DFT results

Within r²SCAN+rVV10, the reaction Si-H* + Hf(NEtMe)4 → Si-NEtMe* + HfH(NEtMe)3 (Hf(NEtMe)4 = tetrakis(ethylmethylamido)hafnium) on α-cristobalite SiO2(101) surface with 4.9 Si-H groups per nm² (A = 1.63 nm² per cell) (remark: an unconfirmed saddle) is found to have a dTS(Si–N) of the bond formed in the reaction of 1.78 angstrom, a dTS(Hf–H) of the bond formed in the reaction of 1.88 angstrom, a dTS(Si–H) of the bond cleaved in the reaction of 2.17 angstrom, a dTS(Hf–N) of the bond cleaved in the reaction of 2.46 angstrom and a lower limit on the imaginary-mode wavenumber at the TS of 42 cm-1.